hexagonal Mg(0001)/orthorhombic SrZrO3(001) by r2SCAN+rVV10 with HSE06 band edges (remark: this method failed a lab check: a barrier's change between two metals on one substrate) => electron Schottky barrier 0.531 eV, hole Schottky barrier 4.77 eV
hexagonal AlSc4N3 in #194 by r2SCAN meta-GGA => net magnetization 0.00 μ_B/atom
trigonal CaCd2As2(0001) on zinc-blende ZnTe(111)B by r2SCAN+rVV10 => interface dipole -0.171 eV
zinc-blende ZnTe(110)/pyrochlore La2Zr2O7(110) interface by r2SCAN+rVV10 with HSE06 band edges => valence band offset Ev(ZnTe) − Ev(La2Zr2O7) 2.58 eV, conduction band offset Ec(ZnTe) − Ec(La2Zr2O7) -0.932 eV
fcc Al(100) on tetragonal Sr3Ti2O7(001) by r2SCAN+rVV10 => minimum interfacial distance 1.81 Å, interface dipole 2.91 eV
tetragonal TiSb2(101) on perovskite CaSnO3(001), fit 2 by r2SCAN+rVV10 => minimum interfacial distance 1.76 Å, interface dipole 0.698 eV
Im-3m Mo(100) on P43212 ZnP2(001) by r2SCAN+rVV10 (remark: this method failed a lab check: work of separation) => ideal work of separation 3.36 J m⁻²
bilayer with PdS2 on top of MoSSe by r2SCAN+rVV10 with HSE06 band edges => conduction band offset Ec(PdS2) − Ec(MoSSe) -0.338 eV